HSE06 gives SrMg2PAs in P3m1 a compression modulus of 55 GPa.

HSE06 predicts that Mg2Cd3SeTe4 in R3m (+1.6% biaxial strain in the (10-10) plane) has a lowest Γ-point phonon frequency excluding acoustic modes (imaginary reported as negative) of 23.17 cm^-1.

HSE06 predicts that TaPt6Sn in P4/mmm has an electronic DOS in a window of about ±0.2 eV centered on the Fermi energy of 0.362 states/eV per atom.

r²SCAN+D3(BJ)-ATM predicts that Fr3HBr2 in P-3m1 has a mean high-frequency relative permittivity of 2.685, a directionally averaged long-wavelength refractive index of 1.639 and an extraordinary minus ordinary refractive index of 0.008.